When Ti(i)^{0} in barium titanium tin oxide Ba2TiSnO6 (Fm-3m) (40-atom supercell) is calculated with r2SCAN+D3(BJ)-ATM, the total spin magnetic moment of the cell is 2 μ_B and the largest local magnetic moment (spin contribution) is 0.777 μ_B. We ran PET-OMat-S (machine-learned potential) on Ga4PBi3 (P-43m) and found that its longitudinal acoustic velocity (polycrystalline average) is 3.229 km s⁻¹, its polycrystalline transverse sound velocity is 1.779 km s⁻¹ and its elastic Debye temperature θ_D is 189.8 K.